r2SCAN meta-GGA run on tausonite (SrTiO3), (211) surface finished: γ_surf = 1.24 J/m2
r2SCAN meta-GGA run on Ca2Ag12Ga5 in R-3m, (11-20) surface finished: γ_surf = 0.85 J/m2
DFT (PBEsol) run on (001) Zr2Si surface in I4/mcm finished: γ_surf = 2.23 J/m2
r2SCAN meta-GGA run on (010) columbite-type MgV2O6 surface finished: γ_surf = 0.65 J/m2
r²SCAN+rVV10 run on Ag2ZnSnTe4 in I-4, (114) surface (remark: perhaps lowered by a distortion) finished: γ_surf = 0.45 J/m2
r2SCAN meta-GGA run on Ta3Pd in Pm-3n, (110) surface finished: γ_surf = 2.85 J/m2
DFT (PBEsol) run on (01-3) LaTi7Ta8C16 surface in P-1 finished: γ_surf = 1.42 J/m2
r²SCAN+rVV10 run on (201) La4AuTe3 surface in Cmmm finished: γ_surf = 0.67 J/m2
r²SCAN+rVV10 run on (0001) InTe surface in R3m finished: γ_surf = 0.12 J/m2
r2SCAN meta-GGA run on (11-2) Fe2Al13 surface in P-1 finished: γ_surf = 0.96 J/m2
r2SCAN meta-GGA run on (116) Mg3Rh4As surface in I4/mmm finished: γ_surf = 1.72 J/m2
r2SCAN meta-GGA run on Pd8Si in I4/mmm, (110) surface finished: γ_surf = 1.45 J/m2